Simulation summary

- Ba<sub>2</sub>Cd<sub>3</sub>O<sub>6</sub>Zn (C2): r2SCAN+D3(BJ)-ATM (remark: doubtful: the cell and its end members may not have kept one structure) energy of mixing from BaZn2O3 and BaCd2O3 in the Immm structure 15.83 meV/atom
- BaCdO<sub>3</sub>Zn (Imm2): WC energy of mixing from BaZn2O3 and BaCd2O3 in the Immm structure 24.74 meV/atom
- Ba2Zn3CdO6 (C2): DFT (LDA) (remark: doubtful: it includes the strain energy of another functional's geometry) energy of mixing from BaZn2O3 and BaCd2O3 in the Immm structure 17.52 meV/atom